## amorphous InGaZnO4 (a-InGaZnO4), O atom (neighbours Ga at 1.97 Å (which has 4 O), Zn at 2.03 Å (5 O), In at 2.09 Å (5 O), In at 2.33 Å (4 O); 2.39 Å from the defect) at an O vacancy (charge 0; the missing O was bonded to 1 In, 2 Ga and 1 Zn; nearest metals In at 1.6 Å, Zn at 2.0 Å, Ga at 2.3 Å, Ga at 2.5 Å and Ga at 2.8 Å), spectrum broadened by 1 eV, photon energies calibrated using the experimental ZnO peak
r2SCAN with half a core hole results
remark: not checked against measurements; a learned potential made the glass
O K-edge absorption intensity at the top of peak 1 of 3 (as a cross section): 1.47 Mb
O K-edge XAS intensity at the top of peak 2 of 3 (as a cross section): 0.68 Mb
O K-edge XANES peak cross-section (peak 3 of 3): 0.74 Mb